First-principles data

CrNi2Si3 (Pmc2_1); DFT-r2SCAN; plasma frequency 3.35 eV; rms Fermi velocity 4.70 ×10⁵ m/s; resistivity times mean free path 21.6 ×10⁻¹⁶ Ω m²; lowest plasma frequency 1.82 eV; highest plasma frequency 3.96 eV; resistivity times mean free path along best axis 14.9 ×10⁻¹⁶ Ω m²
ScPt2Ge (Cmcm); DFT-r2SCAN; electrons per atom (filled shells, Sc 3d) 1.8; band centre from the Fermi level (filled shells, Sc 3d) -2.75 eV; electrons per atom (filled shells, Pt 5d) 9.0; band centre from the Fermi level (filled shells, Pt 5d) -3.84 eV; electrons per atom (filled shells, Ge 4s) 1.5; band centre from the Fermi level (filled shells, Ge 4s) -9.73 eV
ordered YTe0.8S0.2 (I4/mmm); r²SCAN+rVV10; volume 27.4 Å³ per atom
ordered Ba0.75Ca0.25Te (P2/c); r²SCAN+rVV10; energy above hull 31 meV/atom; cohesive energy 4.40 eV/atom; density 4.95 g/cm³; formation energy with spin-orbit coupling -2.029 eV/atom
AgCd3Zr3F20 (P6_3/m); r²SCAN shifted to the HSE06 gap; calculated onset above band gap 0.00 eV; onset of direct absorption at 10 per μm 2.85 eV; direct absorption at 589 nm 0.00 per μm; efficiency of an ideal solar cell 0.5 μm thick by direct absorption 6.4 %
Hg2Sb3Br (C2/c); r²SCAN+rVV10 shifted to the HSE06 gap; refractive index at 589 nm (at 10° from c) 4.45; refractive index at 589 nm (nearly perpendicular to the bc plane) 4.80; refractive index at 589 nm (along b) 5.03
Ca5TiSn4(BO3)10 (P-1); DFT-r2SCAN; bulk modulus 129 GPa
vanadium pentoxide (V2O5) (P2_1/c); r²SCAN+rVV10; electron mass (along b) 1.1 m_e; electron mass (at 20° from the normal to the bc plane) 1.2 m_e; electron mass (at 20° from c) 7.5 m_e
KIr(HF2)F4 (P1); DFT-r2SCAN; mean Bader charge (K) 0.93 e; mean Bader charge (Ir) 2.16 e; mean Bader charge (H) 0.74 e; mean Bader charge (F) -0.64 e
ordered HgSe0.25S0.75 (Pmn2_1); HSE06 with spin–orbit coupling; electron mass in the lightest direction 0.047 m_e; electron mass in the heaviest direction 0.048 m_e; electron density of states mass 0.041 m_e; effective density of conduction states at 300 K 2.1e+17 per cm³; hole mass 1.1 m_e; hole mass in the lightest direction 0.95 m_e
Sc2InC MAX phase; DFT-r2SCAN; unscreened plasma energy of free electrons 4.08 eV; least unscreened plasma energy over polarisations 0.66 eV; lowest plasmon 12.45 eV; sunlight absorbed by an opaque piece 48 %; daylight through a 10 nm film 38 %; width of hyperbolic range 0.33 eV
Al(NO3)(SeO4)·7H2O (P-1); r²SCAN with spin–orbit coupling; valence spin splitting 0.00 meV; valence spin splitting coefficient α 0.00 eV Å; conduction spin splitting 0.00 meV; conduction spin splitting coefficient α 0.00 eV Å